| compound | space group | system | theory | result |
|---|---|---|---|---|
| Sc2SbTe | P-6m2 | keeping the Sc2SbSe lattice | PBEsol | (ρλ)_ab 19.78 10⁻¹⁶ Ω m²; ρ_0 × λ (∥ c) 17.46 10⁻¹⁶ Ω m² |
| Ni4BP | P4/mmm | - | PBEsol | (ρλ)_ab 10.28 10⁻¹⁶ Ω m²; ρ_0 × λ (∥ c) 5.666 10⁻¹⁶ Ω m²; VRH Poisson's ratio 0.357; longitudinal sound speed in the polycrystalline material 6.641 km/s; transverse acoustic velocity v_T in polycrystalline form 3.134 km/s; Debye temperature from elastic constants 480.8 K |
| In2AuNi2 | P3m1 | - | PBEsol | (ρλ)_ab 8.461 10⁻¹⁶ Ω m²; ρ_0 × λ (∥ c) 17.08 10⁻¹⁶ Ω m²; VRH Poisson's ratio 0.347; longitudinal sound speed in the polycrystalline material 4.134 km/s; transverse acoustic velocity v_T in polycrystalline form 2.001 km/s; Debye temperature from elastic constants 262.5 K |
| Sn2AuNi3 | P6/mmm | keeping the Ni3InSn2 lattice | PBEsol | (ρλ)_ab 20.37 10⁻¹⁶ Ω m²; ρ_0 × λ (∥ c) 9.510 10⁻¹⁶ Ω m² |
| Si2CGe | P3m1 | +2.4% biaxial (0001) strain at constant perpendicular cell length | PBEsol | (ρλ)_ab 19.41 10⁻¹⁶ Ω m²; E(ε) − E(0) 11.49 meV per atom; average in-plane stress (tensile positive) 5.038 GPa |
| V | P6/mmm | - | r2SCAN | (ρλ)_ab 7.539 10⁻¹⁶ Ω m²; ρ_0 × λ (∥ c) 4.099 10⁻¹⁶ Ω m² |
| Ca2Rh3Sb | R-3m | - | PBEsol | (ρλ)_ab 21.50 10⁻¹⁶ Ω m²; ρ_0 × λ (∥ c) 15.44 10⁻¹⁶ Ω m²; VRH Poisson's ratio 0.314; longitudinal sound speed in the polycrystalline material 5.016 km/s; transverse acoustic velocity v_T in polycrystalline form 2.614 km/s; Debye temperature from elastic constants 328.5 K |
| IrW | P4/mmm | - | LDA | (ρλ)_ab 7.174 10⁻¹⁶ Ω m²; ρ_0 × λ (∥ c) 9.295 10⁻¹⁶ Ω m² |
| NiCuRu2 | P4mm | keeping the Ru2PtNi lattice | PBEsol | (ρλ)_ab 5.429 10⁻¹⁶ Ω m²; ρ_0 × λ (∥ c) 10.02 10⁻¹⁶ Ω m² |
| PtNiY2C | P4/mmm | - | PBEsol | (ρλ)_ab 19.52 10⁻¹⁶ Ω m²; ρ_0 × λ (∥ c) 9.206 10⁻¹⁶ Ω m²; VRH Poisson's ratio 0.302; longitudinal sound speed in the polycrystalline material 4.971 km/s; transverse acoustic velocity v_T in polycrystalline form 2.645 km/s; Debye temperature from elastic constants 340.7 K |
| ZrNi2Cu3 | P6/mmm | - | PBEsol | (ρλ)_ab 18.02 10⁻¹⁶ Ω m²; ρ_0 × λ (∥ c) 7.758 10⁻¹⁶ Ω m²; VRH Poisson's ratio 0.311; longitudinal sound speed in the polycrystalline material 5.694 km/s; transverse acoustic velocity v_T in polycrystalline form 2.980 km/s; Debye temperature from elastic constants 423.0 K |
| AgAuMgBa | R3m | - | r2SCAN | (ρλ)_ab 13.39 10⁻¹⁶ Ω m²; ρ_0 × λ (∥ c) 23.68 10⁻¹⁶ Ω m² |
| CsN2 | I4/mmm | - | PBEsol | (ρλ)_ab 24.54 10⁻¹⁶ Ω m²; ρ_0 × λ (∥ c) 12.17 10⁻¹⁶ Ω m² |
| InHfS2 | R-3m | - | r2SCAN | (ρλ)_ab 13.63 10⁻¹⁶ Ω m²; ρ_0 × λ (∥ c) 77.17 10⁻¹⁶ Ω m² |
| Ti2TaC2N | P3m1 | - | PBEsol | (ρλ)_ab 9.096 10⁻¹⁶ Ω m²; ρ_0 × λ (∥ c) 11.61 10⁻¹⁶ Ω m²; VRH Poisson's ratio 0.218; longitudinal sound speed in the polycrystalline material 8.038 km/s; transverse acoustic velocity v_T in polycrystalline form 4.827 km/s; Debye temperature from elastic constants 734.9 K |
| Ru2SrGeAs | I4mm | - | PBEsol | (ρλ)_ab 21.28 10⁻¹⁶ Ω m²; ρ_0 × λ (∥ c) 11.99 10⁻¹⁶ Ω m²; VRH Poisson's ratio 0.237; longitudinal sound speed in the polycrystalline material 4.827 km/s; transverse acoustic velocity v_T in polycrystalline form 2.835 km/s; Debye temperature from elastic constants 352.9 K |